[DFT-r2SCAN] interstitial H near the interface of pseudomorphic Si0.5Ge0.5 on Si(001), 7.4 Å into Si0.5Ge0.5 from interface 1, bonded to 1 Ge + 1 Si at charge +1 and to 1 Si at charge -1 (remark: one site in one model; shallow levels aren't counted): stable charge state at the VBM of Si0.5Ge0.5 = 1 e, thermodynamically stable charge state at EF = E_CBM in Si0.5Ge0.5 = -1 e
[DFT-r2SCAN] H_i near the SiO2/Si0.5Ge0.5(001) interface, Si0.5Ge0.5 coherently strained to Si, depth 2.1 Å in Si0.5Ge0.5 (interface 1), 2-fold Si coordination for q = +1, 1-fold for q = -1 (remark: one site in one model; shallow levels aren't counted; its depth differs with its charge): stable charge state at the VBM of Si0.5Ge0.5 = 1 e, thermodynamically stable charge state at EF = E_CBM in Si0.5Ge0.5 = -1 e
[HISS] Si• with Ge, O and Si back bonds near the interface of HfO2/SiO2 on Si0.5Ge0.5(001) coherently strained to Si, 0.4-Å depth in Si0.5Ge0.5 relative to interface 4, where the lower (001) face of Si0.5Ge0.5 meets SiO2 (remark: one site in one model; shallow levels aren't counted): stable charge state at the VBM of Si0.5Ge0.5 = 0.00 e, thermodynamically stable charge state at EF = E_CBM in Si0.5Ge0.5 = -1 e